Calculated properties

Formula; Space group; Case; Theory; Strain averaged over the two transverse directions [%]
trigonal B5CHf2Zr4; P3m1; -2% [0001] uniaxial strain; GGA-PBEsol; 0.687
tetragonal BaO6SrTi2; P4/mmm; +3% [001] uniaxial strain; GGA-PBEsol; -0.685
tetragonal Si3W5; I4/mcm; -1% [001] uniaxial strain; GGA-PBEsol; 0.261
rhombohedral Co2CuO4; R3m; +1% [0001] uniaxial strain; GGA-PBEsol; -0.339
rhombohedral Bi; R-3m; -3% uniaxial strain along [1-100]; GGA-PBEsol; 1.142
tetragonal Ba4O15PbTi5; P4/mmm; -1.5% [110] uniaxial strain; r²SCAN; 0.358
tetragonal NbO4Zr; P4/mmm; +2.4% [110] uniaxial strain; GGA-PBEsol; -0.568
hexagonal In2P2Sr; P63/mmc; +1.5% [0001] uniaxial strain; GGA-PBEsol; -0.324